Computed values

Mg3Cd3SSe5 [P3m1] by SCAN (remark: doubtful: it includes the strain energy of another functional's geometry) => formation energy -1.10 eV per atom
tetragonal cesium technetium oxide (Cs3TcO4) [I-42m, No. 121] by hybrid DFT (HSE06) => formation energy -1.57 eV per atom
CsAgBr2 [P4/nmm] by DFT-PBEsol => formation energy -1.18 eV per atom
Sc2Zn3Si [Fmmm] by DFT (r2SCAN) => formation energy -0.52 eV per atom
tetragonal intermetallic Sc5IrIn4 [P4/mmm, No. 123] by DFT-PBEsol => formation energy -0.60 eV per atom
trigonal ordered Cd0.125Zn0.875Se [P3m1, No. 156] by BLYP => formation energy -0.77 eV per atom
K2GaH5 [P4/mmm] by DFT-PBEsol => formation energy -0.13 eV per atom
rhombohedral intermetallic Ir2AgCu4 [R3m, No. 160] by SevenNet-0 (machine-learned potential) => formation energy 0.14 eV per atom
ZnAl2SnN4 [Pm] by DFT (LDA) (remark: doubtful: it includes the strain energy of another functional's geometry) => formation energy -0.90 eV per atom
orthorhombic CaSnSb2O8 [Cmmm, No. 65] by MACE-MPA-0 (machine-learned potential) => formation energy -1.91 eV per atom
monoclinic Ti6C5Se [C2/m, No. 12] by mBEEF (remark: doubtful: it includes the strain energy of another functional's geometry) => formation energy -0.84 eV per atom
NiPtAl2 [P4/mmm] by DFT (LDA) => formation energy -0.80 eV per atom
CsScHgF6 [P312] by SevenNet-0 (machine-learned potential) => formation energy -2.86 eV per atom
tetragonal LiAgTlAlS4 [I-4, No. 82] by WC (remark: doubtful: it includes the strain energy of another functional's geometry) => formation energy -0.78 eV per atom
orthorhombic intermetallic Nb2Pd [Fmmm, No. 69] by TM => formation energy -0.23 eV per atom
tetragonal intermetallic Zr5Cu2Zn [I4/mmm, No. 139] by DFT (r2SCAN) => formation energy -0.10 eV per atom
orthorhombic zirconium tungsten nitride (Zr3WN6) [Cmc21, No. 36] by PET-OMAD-S (machine-learned potential) => formation energy -1.35 eV per atom
rhombohedral Ba6Mo2N6O [R-3, No. 148] by hybrid DFT (HSE06) => formation energy -1.00 eV per atom
monoclinic rhodium rhenium arsenide (Rh3ReAs4) [Pm, No. 6] by hybrid DFT (HSE06) => formation energy -0.53 eV per atom
orthorhombic intermetallic Ag9Pt [Pmmm, No. 47] by rev-vdW-DF2 (remark: doubtful: it includes the strain energy of another functional's geometry) => formation energy 0.01 eV per atom
trigonal silver cobalt rhodium fluoride (AgCoRhF6) [P312, No. 149] by DFT (r2SCAN) => formation energy -1.82 eV per atom
tetragonal Tl4CdHgSi2Se8 [P-42m, No. 111] by SCAN => formation energy -0.49 eV per atom
tetragonal intermetallic ZrTlAl2 [P4/mmm, No. 123] by DFT (LDA) => formation energy -0.23 eV per atom
CsCl-type LaIn by DFT-PBEsol => formation energy -0.53 eV per atom
monoclinic barium strontium lead selenide (BaSrPb2Se4) [P2/m, No. 10] by PET-MAD-S 1.6 (machine-learned potential) => formation energy -1.53 eV per atom
orthorhombic intermetallic Ta2Pt3 [Immm, No. 71] by SCAN+rVV10 (remark: doubtful: it includes the strain energy of another functional's geometry) => formation energy -0.85 eV per atom
tetragonal La2PdCuSb2O2 [P-4m2, No. 115] by MACE-MPA-0 (machine-learned potential) => formation energy -1.84 eV per atom
cubic barium scandium oxide (Ba3ScO) [Pm-3m, No. 221] by MACE-MPA-0 (machine-learned potential) => formation energy -0.75 eV per atom
B27 FeB by SevenNet-0 (machine-learned potential) => formation energy -0.45 eV per atom; vs measured: formation enthalpy = -17 kcal/mol (298 K)
NbRhAuZn [I-4m2] by DFT-PBEsol => formation energy -0.25 eV per atom
hexagonal zirconium titanium chromium carbide (ZrTiCrC) [P-6m2, No. 187] by RPA@PBEsol (remark: doubtful: it includes the strain energy of another functional's geometry) => formation energy -0.11 eV per atom
Hf2NbTe6 [P-31c] by HSE06+D3(BJ) (remark: doubtful: it includes the strain energy of another functional's geometry) => formation energy -0.76 eV per atom